tetragonal GaAlSe5 (I-4), under 1 GPa by MS0 → theoretical Eg^dir 2.188 eV